Simulation summary

1. polar Pca2_1 Hf₀.₅Zr₀.₅O₂(001) slab between the O faces of two RuO₂(100) electrodes shorted together, 8 cation planes thick, ordered alloy, rutile RuO2 strained to fit the film, abrupt single-domain model, polarization counted from cubic fluorite, with 1 O removed for each outermost cation at its top interface, polarized away from the top interface: r2SCAN+rVV10 (remark: not checked against measurements) mean bulk cation–anion polar displacement along the out-of-plane direction 0.29 Å
2. Pt(111)/Pca2_1-Hf₀.₅Zr₀.₅O₂(111)/Pt(111) junction in short circuit, 6 cation planes thick, ordered alloy, fcc Pt strained to fit the film, abrupt single-domain model, polarization counted from cubic fluorite, with Y in place of all the outermost cations and 1/2 O removed for each outermost cation at its top interface, polarized toward the top interface: r2SCAN+rVV10 (remark: not checked against measurements) mean bulk cation–anion polar displacement along the out-of-plane direction 0.17 Å
3. wurtzite-type Al₀.₈₆B₀.₁₄N(0001) capacitor with Ti-terminated TiN(111) electrodes at zero bias, thickness: 8 cation planes, alloy ordering: zigzag chains of the minority cation, electrodes: B1 TiN strained to the film, domain state: single: r2SCAN+rVV10 (remark: not checked against measurements) mean bulk cation–anion polar displacement along the out-of-plane direction 0.56 Å
4. V(001)/P4mm-BaTiO₃(001)/V(001) junction in short circuit, 17 cation planes thick, ending in BaO, bcc V strained to fit the film, started as one domain, polarity named as it started: r2SCAN+rVV10 (remark: not checked against measurements) mean bulk cation–anion polar displacement along the out-of-plane direction 0.14 Å